Calculated properties

formula & space group & system & functional & Sb IS vs. InSb [mm/s] & quadrupole coupling eQV_zz at the Sb site [mm/s] & principal component of the electric field gradient at the antimony site [×10²¹ V/m²] & antimony electric field gradient (EFG) asymmetry parameter \\
\hline
IrPt₂Sb₆ & P3̄1m, No. 162 & Sb-121 Moessbauer spectrometry & DFT (r2SCAN) & -0.30 & -6.47 & 14.8 & 0.38 \\
Pd₆CuSb & C2/m, No. 12 & Sb-121 Moessbauer spectrometry & DFT (r2SCAN) & 1.70 & 2.58 & -5.88 & 0.40 \\
Ag₂CuSb & P4/mmm, No. 123 & Sb-121 Moessbauer spectrometry & DFT (r2SCAN) & -0.86 & -1.58 & 3.60 & 0.00 \\
CaMg₁₄Sb & Amm2, No. 38 & Sb-121 Moessbauer spectrometry & DFT (r2SCAN) & -0.69 & 7.76 & -17.7 & 0.82 \\